* C10H14N2O2S (space group P-1, No. 2): r2SCAN+rVV10 mean atoms-in-molecules (AIM) basin volume for C 10.6 Å^3, mean atoms-in-molecules (AIM) basin volume for H 6.4 Å^3, mean atoms-in-molecules (AIM) basin volume for O 18.1 Å^3, mean atoms-in-molecules (AIM) basin volume for N 13.7 Å^3, mean atoms-in-molecules (AIM) basin volume for S 5.7 Å^3
* Cr2Ti3Sb(PO4)6 (space group P1, No. 1): r2SCAN+U mean atoms-in-molecules (AIM) basin volume for Cr 12.8 Å^3, mean atoms-in-molecules (AIM) basin volume for Ti 7.4 Å^3, mean atoms-in-molecules (AIM) basin volume for Sb 15.9 Å^3, mean atoms-in-molecules (AIM) basin volume for P 2.8 Å^3, mean atoms-in-molecules (AIM) basin volume for O 15.6 Å^3
* LaAuZnIn (space group F-43m): DFT-r2SCAN mean atoms-in-molecules (AIM) basin volume for La 21.2 Å^3, mean atoms-in-molecules (AIM) basin volume for Au 26.5 Å^3, mean atoms-in-molecules (AIM) basin volume for Zn 19.8 Å^3, mean atoms-in-molecules (AIM) basin volume for In 23.1 Å^3
* lanthanum orthoantimonate (space group I4_1/a, No. 88): DFT-r2SCAN mean atoms-in-molecules (AIM) basin volume for La 17.6 Å^3, mean atoms-in-molecules (AIM) basin volume for Sb 11.0 Å^3, mean atoms-in-molecules (AIM) basin volume for O 14.4 Å^3